1. Ga2Ru2SrC (P4/mmm, tetragonal): r2SCAN field gradient Vzz (Sr) -4.18 ×10²¹ V/m², field gradient's asymmetry (Sr) 0.00, quadrupole coupling size (Sr) 30.9 MHz, highest NQR line (Sr) 5.14 MHz, field gradient Vzz (Ru) -4.72 ×10²¹ V/m², field gradient's asymmetry (Ru) 0.70
2. ZnRuCoNb (F-43m, cubic), 99Ru Mössbauer spectrum: r2SCAN isomer shift against Ru metal (Ru) -0.17 mm/s, quadrupole coupling (Ru) 0.00 mm/s, field gradient Vzz (Ru) -0.019 ×10²¹ V/m², field gradient's asymmetry (Ru) 0.00
3. Ti4VCo3 (Pmmm): r2SCAN plasma frequency 3.34 eV, rms Fermi velocity 2.97 ×10⁵ m/s, resistivity times mean free path 14.7 ×10⁻¹⁶ Ω m², lowest plasma frequency 2.97 eV, highest plasma frequency 3.51 eV, resistivity times mean free path along best axis 13.0 ×10⁻¹⁶ Ω m²
4. V2ZnO4 (P1, triclinic): r2SCAN+U bulk modulus 188 GPa